{"formula": "GdMgCu2", "sg": "Fm-3m", "xc": "PBE", "density [g/cm³]": 6.80, "energy above competing phases [meV/atom]": 32, "cohesive energy [eV/atom]": 3.24, "states at Fermi level [per eV per atom]": 0.84}
{"formula": "Li₂MgSn", "sg": "Fm-3m", "xc": "r2SCAN", "density [g/cm³]": 3.55, "energy above competing phases [meV/atom]": 46, "cohesive energy [eV/atom]": 2.38, "states at Fermi level [per eV per atom]": 0.20}
{"formula": "Cl₄CrNa₂", "sg": "P2₁/c", "xc": "r2SCAN", "density [g/cm³]": 2.53, "energy above competing phases [meV/atom]": 5, "cohesive energy [eV/atom]": 3.34}
{"formula": "KMoSe₂", "sg": "P-1", "xc": "r2SCAN", "density [g/cm³]": 4.77, "energy above competing phases [meV/atom]": 152, "cohesive energy [eV/atom]": 3.68}